## triclinic As2 Cd1 Mg1 P2 Sn2 [#1], +3% uniaxial strain along [100]
HSEsol results
remark: without LO-TO splitting
highest zone-center phonon frequency: 356 cm⁻¹

## orthorhombic As1 Ca4 N1 Te1 [#63]
PET-OMAD-S (machine-learned potential) results
lowest optical phonon at the zone centre (negative if imaginary): 41.40 cm⁻¹

## VZn3Ga3 [R-3m]
DFT-r2SCAN results
resistivity from phonons at 300 K (in the basal plane): 13.44 μΩ cm
resistivity from phonons at 300 K (along c): 21.08 μΩ cm
electron-phonon coupling constant λ: 0.314
electrons' mean free path at 300 K: 10.10 nm

## delta-Pd2Al3 [#164]
DFT (LDA) results
lowest optical phonon at the zone centre (negative if imaginary): 149.2 cm⁻¹

## MgPtCuGa [F-43m]
MACE-MPA-0 (machine-learned potential) results
volume: 14.8 Å³ per atom

## tetragonal Mo1 Ni1 Si2 [#129]
DFT-PBEsol results
elastic constant C33: 321.7 GPa
elastic constant C44: 136.9 GPa
Poisson's ratio (Hill average): 0.264
longitudinal speed of sound in a polycrystal: 7.316 km/s
transverse speed of sound in a polycrystal: 4.144 km/s
elastic Debye temperature: 586.5 K

## rhombohedral In5 N2 P3 [#160]
DFT-r2SCAN results
lowest optical phonon at the zone centre (negative if imaginary): 37.95 cm⁻¹

## Zr3Pt6Fe2Co [C2/m]
PET-OMat-S (machine-learned potential) results
formation energy: -0.75 eV per atom